formula; space group; system; experiment; functional; remark; result
TiWMn₄; P3̄m1; -; -; PBEsol; -; "near-Fermi-level density of states (DOS, window half-width ≈ 0.4 eV) 1.331 states/eV per atom; arithmetic mean of the Voigt and Reuss shear moduli 97.35 GPa; Young's modulus (Voigt–Reuss–Hill average) 261.8 GPa; elastic modulus C11 415.3 GPa; elastic modulus C12 234.2 GPa; elastic modulus C13 195.5 GPa"
C5N4; R3c; at 3 GPa; -; HSE06+D3; -; computed smallest valence-to-conduction band gap at the same k-point 7.093 eV
Ta2Pt3; P3m1; at 12 GPa; -; LDA; -; near-Fermi-level density of states (DOS, window half-width ≈ 0.2 eV) 0.782 states/eV per atom
Ga₄Te₂SeS; Pm; +1% uniaxial strain along [010]; -; HSE06+D3; -; "distance from S to its farthest first-shell neighbor 2.410 Å; mean transverse strain ε_trans -0.348 %"
Ti₅Ta; Amm2; -; -; rSCAN; -; computed E_g 0.00 eV
CsLiTeBr₄Cl₂; C2; -; -; HSE06; -; computed smallest valence-to-conduction band gap at the same k-point 3.488 eV
Ni3Sn; Fm-3m; at 4 GPa; -; r2SCAN; -; "near-Fermi-level density of states (DOS, window half-width ≈ 0.2 eV) 0.654 states/eV per atom; avg. Fermi velocity v_F 4.978 10⁵ m/s"
MgZnGeSiAs₄; I4̄; +2.4% uniaxial strain along [110]; -; PBEsol; -; volume 23.2 A^3/atom
TaFe₄Zn; F4̄3m; -; -; PBEsol+SOC; -; "near-Fermi-level density of states (DOS, window half-width ≈ 0.2 eV) 0.720 states/eV per atom; largest local magnetic moment (spin contribution) 1.657 Bohr magnetons; max. abs. orbital moment on a single atom 0.055 Bohr magnetons"
Pt₅Cu₃; Cmmm; -; -; EAM (force field); -; lowest q = 0 optical phonon frequency ν_opt (minus sign if imaginary) 63.67 cm-1
Ca₂YS₃; P3̄m1; -; -; HSE06; without LO-TO splitting; highest Γ-point phonon frequency 310 cm-1
Ti₂Sn; P6₃/mmc; -; -; v2-sregTM; doubtful: the average over energy may be far from the value at the Fermi level itself, and can even change the other way; near-Fermi-level density of states (DOS, window half-width ≈ 0.2 eV) 0.557 states/eV per atom
NaMnPO₅; P1̄; -; -; r2SCAN; -; net spin moment 0.00 μB per atom
CoPdGeSi3; R3m; -; -; RPA@r2SCAN; -; formation enthalpy -0.19 eV per atom
Ta₄RhNi; I422; -; -; HSE06; -; computed E_g 0.00 eV
In₃GaAl₃P₇; R3m; +1% biaxial strain in the (0001) plane; -; PBEsol; -; computed smallest valence-to-conduction band gap at the same k-point 0.984 eV
C₄H₁₂Br₄CuN₂; C2/c; -; -; LDA; -; net spin moment 0.04 μB per atom
CrS; P6₃/mmc; -; density 4.85 g/cm³ (hexagonal), a = 3.455, c = 5.766 Å (NiAs type); PBEsol; not the ground state; "volumetric mass density 5.205 g/cm³; mean nearest-neighbor separation 2.376 Å; a-axis length 3.355 Å; unit-cell edge length c 5.502 Å; avg. NN distance at the Cr site (6 neighbors) 2.376 Å"
ScSbGa₂O₆; R3; -; -; PBEsol; -; volume 11.2 A^3/atom
RuNi₂Pt₂Pd; P4/mmm; -; -; HSE06; -; net spin moment 0.55 μB per atom
Y₄AuZn; P4/mmm; +1.2% biaxial strain in the (001) plane; -; r2SCAN; -; "a-axis length 3.613 Å; unit-cell edge length c 12.50 Å; volumetric mass density 6.288 g/cm³; mean nearest-neighbor separation 3.083 Å; minimum distance from Zn to its nearest neighbors 3.072 Å; distance from Zn to its farthest first-shell neighbor 3.072 Å"
La₂PdCuO₆; R3̄; +3% biaxial strain in the (0001) plane; -; PBEsol; -; volume 12.4 A^3/atom
SrRhAg₂F₈; I4̄m2; at 4 GPa; -; r2SCAN; -; "a-axis length 5.421 Å; unit-cell edge length c 10.67 Å; volumetric mass density 5.910 g/cm³; mean nearest-neighbor separation 2.188 Å; minimum distance from Sr to its nearest neighbors 2.435 Å; distance from Sr to its farthest first-shell neighbor 2.435 Å"
HgGaCl₄; P1̄; -2.4% uniaxial strain along [100]; -; LDA; -; computed smallest valence-to-conduction band gap at the same k-point 2.653 eV
PbCO₃; Pmmn; at 2 GPa; -; LDA; -; conduction-band effective mass 1.30 m0
W₄Fe; I4/m; on the lattice of Cr4Fe; -; r2SCAN; -; "mean nearest-neighbor separation 2.410 Å; avg. NN distance at the W site (14 neighbors) 2.613 Å"
SeO2; Pmc21; -1% biaxial strain in the (010) plane; -; HSE06+D3; -; "computed smallest valence-to-conduction band gap at the same k-point 5.608 eV; optical transition energy (median) 9.182 eV; total energy per atom referenced to zero strain 0.843 meV/atom; average of the two in-plane principal stresses (tension taken as positive) -0.815 GPa"
Ca₂MgAuN; P4/mmm; on the lattice of Ca2MgZnN; -; PBEsol; -; incompressibility 59 GPa
TaMoN₂; Pmm2; -; -; HSE06; -; computed E_g 0.00 eV
MgAgScSe₃; Cm; -; -; PET-OMat-S+D3(BJ) (machine-learned potential); -; formation enthalpy -1.00 eV per atom
Ti₅Tl₃; Cmmm; -; -; PBEsol; -; formation enthalpy 0.02 eV per atom
UNCl; P4/nmm; -; -; HSE06; -; largest local magnetic moment (spin contribution) 1.940 Bohr magnetons